Calculated properties

[PBE+D3(BJ)] trigonal Sn₄SSe₇ (P3m1): calculated widest gap in the density of states around EF = 0.420 eV, calculated energy of the lowest unoccupied state relative to the highest occupied state = 0.420 eV
[hybrid DFT (HSE06)] Ge₄SSe₃, two-dimensional (2D) nanosheet: calculated widest gap in the density of states around EF = 1.425 eV, calculated energy of the lowest unoccupied state relative to the highest occupied state = 1.425 eV
[DFT (PBEsol)] GeSi9 (R3m), Al substituting for Si (site 4 of 9), 1 in 36: calculated widest gap in the density of states around EF = 0.217 eV, calculated energy of the lowest unoccupied state relative to the highest occupied state = 0.000 eV
[HSEsol] tetragonal ZnIn₂S₄ (I4₁/amd), Li_{Zn}, substitution level 1/4: calculated widest gap in the density of states around EF = 2.236 eV, calculated energy of the lowest unoccupied state relative to the highest occupied state = 0.000 eV, net spin magnetic moment per cell = 1 μ_B, maximum local spin moment = 0.092 μ_B; vs expt.: undoped ZnIn2S4 (phase not stated): band gap 2.6 eV (single crystal, photoelectric measurements)